DFT results

When a Li interstitial defect (Li_i) in MgB7 in Imma is calculated with a hydrogen-like model (on r2SCAN's band mass) (remark: a hydrogen-like estimate), the donor level below the CBM is 0.01 eV and the deepest defect level measured from the nearest band edge is 0.01 eV.
When a (111)-oriented Hg3Cd8RuTe12 surface in P1 is calculated with r2SCAN+rVV10, the surface formation energy is 0.36 J/m^2.
We ran HSE06 on CsCdP in P63/mmc and found that its calculated minimum direct band gap is 1.07 eV and its calculated band gap with SOC is 1.04 eV.
We ran r2SCAN on a neutral missing Al atom (VAl) in YAl7N8 in Cm (Al-rich) and found that its formation energy is 7.39 eV.
When CsZn4(BO3)3 in P2/c is calculated with HSE06, the calculated energy gap is 4.83 eV.
When AgCuAl2Te4 in I-4 is calculated with r2SCAN, the ρ is 5.26 g/cc, the decomposition energy ΔE_d (compound minus competing phases) is 7 meV/atom and the cohesive energy (E_coh) is 3.30 eV/atom.
When a (11-2)-oriented Co7Pt3 surface in C2/m is calculated with r2SCAN+rVV10, the E_vac − E_F is 5.15 eV.
We ran optB86b-vdW on AgBiI4 in Imma and found that its mean atomic volume is 37.9 Å³/atom.
When a (210)-oriented SrPdCd4 surface in Pmma is calculated with r2SCAN, the surface formation energy is 0.76 J/m^2.
When Hf12ZrN7 in R-3 is calculated with r2SCAN, the bulk modulus is 187 GPa.
When the (02-21) surface of NaNbO3 in R3c is calculated with r2SCAN+rVV10, the surface formation energy is 1.25 J/m^2.
We ran r2SCAN, against HSE06's band edges on a Cs atom occupying a Ba lattice site (CsBa) in BaTe2O6 in Cmcm and found that its deepest defect level measured from the nearest band edge is 0.89 eV and its acceptor transition level of the dopant relative to the valence-band maximum is 0.89 eV.